First-principles data

## low-density a-InGaZnO4 (ρ = 4.75 g/cm³), Zn atom (neighbours O at 1.86, 1.88 and 1.91 Å; nearest metal Ga at 3.06 Å; 4.64 Å from the defect) at an O vacancy holding two H (charge +1; as H2; the missing O was bonded to 1 Ga and 2 Zn; nearest metals Ga at 1.8 Å, Zn at 2.6 Å, Zn at 2.8 Å, In at 3.1 Å and Ga at 3.7 Å)
LAK on r2SCAN geometries results
remark: a learned potential made the glass; the structure isn't a minimum in HSE06; this form is never the stable one in HSE06
net s spin on the atom (in its PAW sphere): 0.004 electrons
net p spin on the atom (in its PAW sphere): 0.003 electrons
net d spin on the atom (in its PAW sphere): 0.001 electrons

## Cu (111), bare, reaction RuCp2 → Ru(C5H5)* + C5H5* (RuCp2 = bis(cyclopentadienyl)ruthenium), lateral cell area 0.88 nm², under 10 Pa of gas
transition-state theory on rev-vdW-DF2//r2SCAN+rVV10 results
remark: this method missed its lab check on sticking probabilities; the saddle may be that of another motion; with estimated vibrations
log10 of the rate constant of the reaction from the adsorbed state in s⁻¹ (250 °C): -12.2